Simulation summary

- pristine (100) surface of TiN, reaction Mo(CO)6 → Mo(CO)5* + CO* at a full inhibitor layer of 1-hexyne (bound by BuCCH → C6H9* + ½ H2; 5.6 per nm²), 1.78 nm² cell, gas at 10 Pa: transition-state theory on optB88-vdW//r²SCAN+rVV10 (remark: not checked against measurements; from a constrained structure, not a true saddle; its electronic state is in doubt; the final products' energy is unknown; the inhibitors move aside, over an unknown barrier; with estimated vibrations) log10 of net reaction events per site per second at 150 °C, disregarding competing reactions -47.5, log10 of net reaction events per site per second at 250 °C, disregarding competing reactions -38.8, log10 of net reaction events per site per second at 350 °C, disregarding competing reactions -32.9
- amorphous HfO₂ bearing 6.7 fluorine atoms per square nanometer, reaction [C2H6N]* + MoCl5 → Cl* + [C2H6N]MoCl4 at a full inhibitor layer of (dimethylamino)trimethylsilane (bound by SiMe3(NMe2) + F* → C2H6N* + SiC3H9F; 2.5 per nm²), 1.19 nm² cell, gas at 10 Pa: transition-state theory on r²SCAN+rVV10 (remark: not checked against measurements; an unconfirmed saddle; in the adsorbed product the ligand only bridges to the surface; one patch of a glass that a learned potential made; other bonds change too; the slab has a lower form; with estimated vibrations) log10 of net reaction events per site per second at 250 °C, disregarding competing reactions 2.6, log10 of net reaction events per site per second at 400 °C, disregarding competing reactions 1.7, log10 of net reaction events per site per second at 550 °C, disregarding competing reactions 1.1